Simulation summary

* tetragonal BiOBr in P4/nmm, on the r2SCAN+rVV10 structure: G0W0@r2SCAN, plus r2SCAN's shift by spin-orbit coupling calculated bandgap 3.19 eV [experiment: band gap = 2.75 eV]
* ferroelectric SrBi2Nb2O9, r2SCAN-optimized structure: HSE06 with spin-orbit coupling calculated bandgap 3.67 eV [experiment: band gap = 3.43 eV (orthorhombic)]